First-principles data

Within r2SCAN+rVV10, a β-Ga$_2$O$_3$ film (C2/m phase, (001) orientation, free-standing, 6 cation layers) (indexed on a 12.2 × 3.0 × 5.8 Å cell, 2×1 cell, with 1 × (O replaced by 2 F) on each face per 37 Å² cell) (remark: not checked against measurements) is found to have a surface stress component parallel to the 6.08 Å lattice vector (positive = tensile) of 3.27 N/m, a tension-positive surface stress at right angles to the cell's 6.08 Å side of -0.24 N/m and an absolute in-plane shear surface stress parallel to the 6.08 Å cell edge of 0.11 N/m.